Computed values

Task: estimate the HSE06 result for the vacancy–magnesium complex (V(O)–Mg(Hf)) in monoclinic hafnium(IV) oxide in P2_1/c, no. 14 (on the O site with 3 Hf neighbours at a mean 2.08 Å, net spin 1 μB at charge +1 and 0 μB at charge 0) (remark: one charge is never the lowest (negative U); such barriers missed their lab check, and real ones can be far lower).
Answer: classical barrier for electron capture at charge state +1 (configuration-coordinate diagram) 2.05 eV